First-principles data

Formula & Case & Method & Remark & C_Q(¹⁷O) [MHz] & Asymmetry parameter of the nuclear quadrupole interaction \\
\hline
amorphous InGaZnO$_{4}$ generated with a cooling rate of 270 K/ps & O atom (bonded to 1 In and 2 Ga; 2.72 Å from the defect) at an O vacancy (charge 0; the missing O was bonded to 3 In and 1 Ga; nearest metals In at 1.5 Å, In at 2.1 Å, In at 2.4 Å, Ga at 2.8 Å and In at 3.7 Å) & r²SCAN & such values missed their lab check; a learned potential made the glass & 6.37 & 0.47 \\